Crystal, Space group, System, Functional, Remark, Result
m-HfO2, -, "Si_Hf, charge +1, spin 1/2, about C1 symmetry, nucleus: O with 3 Hf at 2.07 to 2.19 Å and 1 O at 2.19 Å, with the most spin", HSE06, -, isotropic part of the ¹⁷O hyperfine tensor -73.0 MHz; ¹⁷O axial hyperfine parameter b with A∥ = a + 2b -81.4 MHz; C_Q(¹⁷O) -7.36 MHz; asymmetry parameter η 0.03; atomic spin population (Voronoi partitioning) 0.499 electrons; local s-channel spin population (PAW-sphere projection) 0.012 electrons
Pt2Mo, Immm, "r2SCAN-relaxed structure, a < b < c", HSE06, the lattice has imaginary phonons at 295 K in one or more functionals, areal ballistic conductance for transport normal to the (001) plane 0.570 ×10¹⁵ S/m²; areal ballistic conductance for transport normal to the (100) plane 1.20 ×10¹⁵ S/m²; areal ballistic conductance for transport normal to the (010) plane 0.760 ×10¹⁵ S/m²; areal ballistic conductance for transport normal to the (110) plane 1.07 ×10¹⁵ S/m²; areal ballistic conductance for transport normal to the (101) plane 1.16 ×10¹⁵ S/m²; areal ballistic conductance for transport normal to the (011) plane 0.722 ×10¹⁵ S/m²